Simulation summary

1. UIrSi3 in I4mm, palladium on the iridium site (PdIr), 1-in-5 replacement: DFT-HSE06 DOS within ~0.4 eV of E_F 0.299 states/eV per atom, spin polarization near E_F 19.07 %, total spin magnetic moment of the cell 13.54 Bohr magnetons, largest single-site spin moment (m_max) 2.438 Bohr magnetons